DFT results

Y3Si5ON9 (space group Pbcm) by HSE06, with r2SCAN's spin-orbit correction => computed photodiode Eg 3.82 eV
TbMn6Ge6 (space group P6/mmm) by r²SCAN => modulus of elasticity in shear 96 GPa, modulus of elasticity 233 GPa
Mo5Ge3 (space group I4/mcm), (211) surface by PBEsol => surface energy γ 2.1 J m-2
Hf6PtC4 (space group Cmcm) by HSE06 => formation energy -1.0 eV atom⁻¹
KC2O2N5(10-1) surface (space group P21/c) by r²SCAN => surface energy γ 0.1 J m-2
CdBeS2 (space group Pna21) by a fit to the RPA's screening (on r2SCAN's bands) => inverse screening radius 1.29 Å⁻¹
Fe9Co7 (space group Pm-3m) by r²SCAN => maximum local moment m_max 3.04 Bohr magnetons, μ_0M_s 2.45 T, magnitude of the spin polarization at the Fermi level 27 %, ferromagnetic stabilization energy relative to the lowest competing magnetic order 115 meV per magnetic atom
Pr2Zn7Al (space group P-4m2) by r²SCAN => formation energy -0.4 eV atom⁻¹
Nd2Cu2Cd (space group Cmmm) by r²SCAN => width of the photon-energy interval showing hyperbolic behaviour 0.00 eV, chroma √(a*² + b*²) 10, L* 78, redness (a*) 2, b* 10, minimum plasma energy over polarizations 3.21 eV
ordered ZnGe0.5Si0.5As2 (space group I-4) by Boltzmann equation in r2SCAN => wave-like tunneling fraction of the lattice thermal conductivity at 300 K from the Boltzmann transport equation with r2SCAN 0.52 %, anisotropy factor κ_lat(max)/κ_lat(min) at T = 300 K from the BTE with the r2SCAN meta-GGA 1.02, lattice contribution to the thermal conductivity along the least conducting axis at 300 K, calculated by solving the BTE with the r²SCAN functional 19.12 W m-1 K-1, average phonon linewidth-to-frequency ratio at 300 K from the Boltzmann transport equation with r2SCAN 0.54 %, lattice thermal conductivity (κxx + κyy + κzz)/3 at 300 K (r2SCAN, BTE) 19.33 W m-1 K-1
CrN2 (space group P63/mmc) by G0W0 from r2SCAN => computed G0W0+SOC direct band gap 0.99 eV, computed ΔEg (direct minus fundamental, SOC-corrected G0W0) 0.00 eV
SrMg14ZnO16 (space group P4/mmm) by HSE06 => computed SOC-corrected band gap 4.55 eV, D_calc 3.92 g cm⁻³, energy above the convex hull of competing phases 101 meV atom⁻¹